compound; case; theory; remark; result
nitrogen vacancy near the interface of (1-100)-oriented GaN with SiO2; at a depth of 0.5 Å in the GaN from interface 1, with 3 Ga + 1 Si as nearest neighbors; hybrid DFT (HSE06); one site in one model; "net spin moment (charge state +1) 0.00 μB; shortest distance across the vacancy, Ga-Ga (charge state +1) 2.64 Å"
a Ge dangling bond (backed by three Ge) with added Cl near the interface of GeO2 on Ge(001); 1.4 Å into the Ge from interface 2; hybrid DFT (HSE06); one site in one model; "net spin moment (charge state 0) 0.00 μB; length of the Cl atom's shortest bond, to Ge (charge state 0) 2.180 Å; intrinsic atomic orbital (IAO) charge of the Cl atom (charge state 0) -0.21 e"